| crystal | space group | system | theory | E_strained − E_unstrained [meV atom⁻¹] | avg. in-plane stress (+ = tension) [GPa] |
|---|---|---|---|---|---|
| δ′-Ti2N | - | biaxially strained by +2% in the (001) plane | GFN1-xTB (tight binding) | 5.582 | 3.508 |
| NaAgAl2S4 | I-4 | +2% biaxial strain in the (001) plane, other dimensions held | N12 | 5.618 | 2.341 |